First-principles data

Crystal & Space group & Method & Result \\
\hline
triclinic WScSr$_2$O$_6$ & P-1 & r2SCAN+U & elastic tensor component C$_{45}$ -16.5 GPa; elastic tensor component C$_{46}$ -1.8 GPa; elastic tensor component C$_{56}$ -3.2 GPa \\
cubic InAg$_4$Sr & F-43m & r2SCAN & elastic tensor component C$_{11}$ 92.1 GPa; elastic tensor component C$_{12}$ 56.6 GPa; elastic tensor component C$_{44}$ 29.3 GPa \\
tetragonal Ni$_3$Sc$_2$Y & P4/mmm & r2SCAN & elastic tensor component C$_{11}$ 165 GPa; elastic tensor component C$_{12}$ 74.1 GPa; elastic tensor component C$_{13}$ 77.2 GPa; elastic tensor component C$_{33}$ 170 GPa; elastic tensor component C$_{44}$ 39.4 GPa; elastic tensor component C$_{66}$ 46.7 GPa \\
triclinic K$_8$Cr$_4$UO$_{24}$N$_2$ & P-1 & r2SCAN & elastic tensor component C$_{45}$ 0.3 GPa; elastic tensor component C$_{46}$ 0.9 GPa; elastic tensor component C$_{56}$ -1.2 GPa \\
monoclinic Zn$_2$NiMg$_2$ & C2/c & r2SCAN & elastic tensor component C$_{46}$ 7.2 GPa \\
orthorhombic RuSb & Pnma & r2SCAN & elastic tensor component C$_{44}$ 61.4 GPa; elastic tensor component C$_{55}$ 81.2 GPa; elastic tensor component C$_{66}$ 112 GPa \\
monoclinic BiSc$_4$SbTe$_2$ & P2/m & r2SCAN+rVV10 & elastic tensor component C$_{11}$ 117 GPa; elastic tensor component C$_{12}$ 35.5 GPa; elastic tensor component C$_{13}$ 49.5 GPa; elastic tensor component C$_{22}$ 119 GPa; elastic tensor component C$_{23}$ 50.7 GPa; elastic tensor component C$_{33}$ 104 GPa \\
tetragonal Al$_2$Rh$_4$CrSc & P4/mmm & r2SCAN & elastic tensor component C$_{11}$ 324 GPa; elastic tensor component C$_{12}$ 106 GPa; elastic tensor component C$_{13}$ 142 GPa; elastic tensor component C$_{33}$ 290 GPa; elastic tensor component C$_{44}$ 101 GPa; elastic tensor component C$_{66}$ 76.8 GPa \\
C7H6AgN5 & P21/c & r2SCAN+rVV10 & elastic tensor component C$_{46}$ 0.0 GPa \\
monoclinic SnPt$_6$Ba$_2$P & C2/m & r2SCAN & elastic tensor component C$_{11}$ 146 GPa; elastic tensor component C$_{12}$ 84.8 GPa; elastic tensor component C$_{13}$ 86.3 GPa; elastic tensor component C$_{22}$ 150 GPa; elastic tensor component C$_{23}$ 92.8 GPa; elastic tensor component C$_{33}$ 154 GPa \\
monoclinic V$_9$Zn$_3$O$_{16}$ & C2 & r2SCAN+U & elastic tensor component C$_{46}$ -1.5 GPa \\
ScNbO4 & C2/c & r2SCAN & elastic tensor component C$_{44}$ 24.9 GPa; elastic tensor component C$_{55}$ 115 GPa; elastic tensor component C$_{66}$ 42.7 GPa; elastic tensor component C$_{15}$ 10.3 GPa; elastic tensor component C$_{25}$ -13.1 GPa; elastic tensor component C$_{35}$ -23.0 GPa \\